Simulation summary

chalcopyrite AlGaN$_2$, (001) plane strained biaxially by -2.25% / r2SCAN / V/N 10.7 Å3/atom
SrGeAs2O8 (C2/m), on the lattice of BaGeAs2O8 / r2SCAN / average of the 10 shortest interatomic distances from the Sr site 2.908 Å
CoTi$_4$Si (I422) / PBEsol / wavenumber of the lowest-lying optical phonon at the Brillouin zone centre (negative if imaginary) -44.07 cm^-1
MoTiCSi (Pmm2) / r²SCAN+SOC / calculated band gap 0.00 eV
SnY (P2$_1$/m) / HSE06 / calculated band gap 0.00 eV
LuYPSbO$_8$ (I-4m2), in the YLuPAsO$_8$ lattice / HSE06+BSE (remark: doubtful) / lowest direct exciton binding energy 0.914 eV / first bright exciton energy E$_X$ 4.528 eV / n(589 nm) with excitonic effects 1.876
HfPtNiZn (F-43m), -1% biaxial strain in the (111) plane / PBEsol / V/N 14.7 Å3/atom
In2Ga5Sb7 (R3m) / HSE06 / E$_f$ -0.22 eV atom⁻¹